Simulation summary

hexagonal antiperovskite Ba3SbN by r2SCAN+rVV10 shifted to the HSE06 gap -> refractive index perpendicular to the c axis at 589 nm 3.62, real part of the refractive index for E ∥ c at 589 nm 3.66
CsH3Se2O6 in P1 by r2SCAN shifted to the HSE06 gap -> n (λ = 589 nm, E at 14° to c) 1.70, n(589 nm) at 33° from the a axis 1.76, refractive index at 589 nm in a direction 18° from the b axis 1.77
ReRb2I2Cl4 in C2/m by r2SCAN+rVV10 shifted to the HSE06 gap -> n (λ = 589 nm, E at 9° to c) 1.99, n_b(589 nm) 1.99, refractive index n for 589 nm light polarised nearly normal to the b–c plane 2.24
Nb3TeBr4Cl3 in P3m1 by r2SCAN+rVV10 shifted to the HSE06 gap -> refractive index perpendicular to the c axis at 589 nm 2.41, real part of the refractive index for E ∥ c at 589 nm 2.69